PBEsol predicts that ZrPtS4 (P2/m, #10) (-4.5% [010] uniaxial strain) (remark: doubtful) has a hole mass (harmonic mean over directions) of 0.564 m_e.